1. CdZn3SeTe3 (Amm2): DFT-HSE06 theoretical smallest direct gap 1.193 eV